DFT results

hydroxylated hexagonal La2O3(0001), with 10.0 OH per nm², etch step HF(g) → F (on 1 La) + H (on 1 OH), with the surface's La-O parted (HF splitting its H-F bond, starting over La and O), 1.20 nm² cell; RPBE//r2SCAN+rVV10 (remark: not checked against measurements; other bonds change too; the surface has many forms, and lower ones may exist; the surface is metastable, as it has a lower form); ΔE of the same dissociation, separated reactants to lowest-energy product found, bonding not necessarily as in the equation: -1.27 eV
adsorbate-free β-Si₃N₄(101̄0), etch step HCl(g) → Cl (on 1 Si) + H (on 1 N) (HCl splitting its H-Cl bond, starting over Si and N), 1.32 nm² cell; r2SCAN+rVV10 (remark: not checked against measurements; other bonds change too); ΔE of the same dissociation, separated reactants to lowest-energy product found, bonding not necessarily as in the equation: -4.29 eV